{"formula": "Nb5Ni", "sg": "Cmmm", "case": "-2% biaxial strain in the (001) plane", "xc": "HSE06", "density of states N(E) averaged over approximately E_F ± 0.2 eV [states/eV per atom]": 0.716, "E(ε) − E(0) [meV/atom]": 12.12, "avg. in-plane stress (+ = tension) [GPa]": -5.610}
{"formula": "intermetallic PtIr2Cu3", "sg": "P-6m2, hexagonal", "case": "(0001) in-plane biaxial strain of +2.25%, no out-of-plane cell relaxation", "xc": "PBEsol", "density of states N(E) averaged over approximately E_F ± 0.2 eV [states/eV per atom]": 1.202, "E(ε) − E(0) [meV/atom]": 25.07, "avg. in-plane stress (+ = tension) [GPa]": 12.48}
{"formula": "intermetallic TiAgZn2", "sg": "Fm-3m, cubic", "xc": "HSE06", "density of states N(E) averaged over approximately E_F ± 0.2 eV [states/eV per atom]": 0.469, "average electron speed at the Fermi level [10⁵ m/s]": 4.760}
{"formula": "La3As2S", "sg": "P-3m1, trigonal", "xc": "HSE06", "density of states N(E) averaged over approximately E_F ± 0.2 eV [states/eV per atom]": 0.268, "VRH shear modulus G [GPa]": 44.90, "isotropic Young's modulus in the Voigt–Reuss–Hill (VRH) scheme [GPa]": 112.0, "stiffness matrix element C11 [GPa]": 131.8, "stiffness matrix element C12 [GPa]": 39.39, "stiffness matrix element C13 [GPa]": 52.48}